Computed values

With RPBE, we obtain for TiNbC (P3m1) a density of states within about 0.4 eV of the Fermi level of 0.799 states/eV per atom.
Calculations on orthorhombic CoCuAlAs (Pmn21, no. 31) with PBE yield a density of states within about 0.4 eV of the Fermi level of 0.454 states/eV per atom.
Calculations on Fe4Sb2TeSe (P-6m2) (2 + 2 superlattice) with PBEsol yield a density of states within about 0.4 eV of the Fermi level of 0.954 states/eV per atom, a spin polarisation near the Fermi level of -29.70 % and a largest spin moment on one atom of 1.522 μB.
Calculations on tetragonal AlInB2Sb4 (P-4m2, no. 115) (1 + 1 superlattice) with PBE yield a density of states within about 0.4 eV of the Fermi level of 0.140 states/eV per atom.